Simulation summary

Pb₃CdSnS₅ (space group R3m), (112̄0) surface plane, film 4.1 angstroms in thickness by GGA-PBEsol -> surface energy 0.22 J m-2
Ba₂InO₄ (space group I4/mmm), (0 0 1) surface plane, film 13.1 angstroms in thickness by mBEEF (remark: doubtful: it includes the strain energy of another functional's geometry) -> surface energy 0.52 J m-2